Computed values

crystal  symmetry  system  method  result
Sr2ZrSnO6  I4/m  neutral point defect Va_Sr, 30-atom cell, from the pure elements  RPBE  E_f 8.71 eV
B2 CoFe  -  (110) surface plane, 8.0 Å film  PBEsol  work function 5.01 eV